Within HSE06, the (110) face of TiSc4N5 (I4/mmm, No. 139) (6.6 Å thin film) (remark: doubtful) is found to have a vacuum work function of 2.27 eV.